First-principles data

At the r2SCAN level, Bᵢ migration in cubic CTi (space group Fm3̄m, #225) (at the top of the highest barrier on the 3D diffusion pathway, 2 C neighboring B) shows a minimum B-C distance of 1.46 Å, a separation of the boron atom from the closest ideal B-neighboring carbon lattice site of 1.53 Å and a jump length of B of 2.17 Å.

According to PBE0-D3(BJ), gaseous BMe2(vinyl) has a r_min(B–C), centre to ligand of 1.558 Å, a longest B–C coordination distance at the B center of 1.568 Å, an IAO net atomic charge on the central boron atom of 0.36 e and a q(B) of the central atom from Bader analysis of 2.01 e.

At the PBE0-D3(BJ) level, gaseous B(allyl)Me2 shows a r_min(B–C), centre to ligand of 1.566 Å, a longest B–C coordination distance at the B center of 3.669 Å, an IAO net atomic charge on the central boron atom of 0.41 e and a q(B) of the central atom from Bader analysis of 2.00 e.

At the ωB97X-D3(BJ) level, gaseous BCpCl2 (name: dichloro(cyclopentadienyl)borane) shows a shortest central atom–ligand distance d(B–C) of 1.575 Å, a max. central atom-ligand distance d(B-C) of 3.375 Å, a center-to-ligand B-Cl separation of 1.755 Å, a ∠Cl–B–Cl of 118 degrees, a smallest angle between the B–Cl and B–Cp vectors of 100 degrees and a largest Cl–B–Cp(centroid) angle of 138 degrees.

At the ωB97X-D3(BJ) level, gaseous BMe3(PH3)⁺ (doublet, cation of: trimethyl(phosphine)boron) shows a shortest central atom–ligand distance d(B–C) of 1.571 Å, a max. central atom-ligand distance d(B-C) of 2.075 Å, a boron–phosphorus distance of 1.990 Å, a smallest C–B–C bond angle of 101 degrees, a maximum bond angle θ(C-B-C) of 125 degrees and a minimum C-B-P angle of 98 degrees.

At the PBE0-D3(BJ) level, gaseous BMe3(CO) shows a r_min(B–C), centre to ligand of 1.552 Å, a longest B–C coordination distance at the B center of 1.631 Å, an IAO net atomic charge on the central boron atom of 0.01 e and a q(B) of the central atom from Bader analysis of 1.85 e.

According to PBE0-D3(BJ), gaseous BMe2Et has a r_min(B–C), centre to ligand of 1.568 Å, a longest B–C coordination distance at the B center of 1.571 Å, an IAO net atomic charge on the central boron atom of 0.40 e and a q(B) of the central atom from Bader analysis of 2.00 e.

According to ωB97X-D3(BJ), gaseous BMe3(OH2)⁻ (doublet, in loosely held pieces, anion of: aquatrimethylboron) (remark: the ion is at best metastable) has a shortest B–C distance of 1.638 Å and a boron–oxygen distance of 1.541 Å.

According to r2SCAN, B migration by the interstitial mechanism in Ti2AlC (space group P63/mmc) (at the highest saddle for diffusion in three dimensions, B next to 1 C and 2 Ti) has a minimum B-C distance of 1.58 Å, a minimum B-Ti distance of 1.94 Å, a separation of the boron atom from the closest ideal B-neighboring titanium lattice site of 1.50 Å and a jump length of B of 3.35 Å.